Simulation summary

1. P6₃/mmc La(0001)/Pmc2₁ AlGaN₂(110) [wurtzite (10-10)], fit 2: r2SCAN+rVV10 (remark: this method failed a lab check: work of separation) work of separation 2.54 J/m²
2. Fm-3m Li2O(111) on P63/mmc MoSe2(0001): r2SCAN+rVV10 work of separation 0.379 J/m², shortest distance across 3.12 Å, interface dipole -0.649 eV
3. P3̄m1 La₂O₃(0001)/P3̄m1 CaMg₂N₂(0001): r2SCAN+rVV10 work of separation 0.750 J/m², shortest distance across 2.16 Å, interface dipole -0.665 eV
4. Fm-3m Ir(100) on I41/a CaMoO4(001): r2SCAN+rVV10 (remark: this method failed a lab check: work of separation) work of separation 1.09 J/m²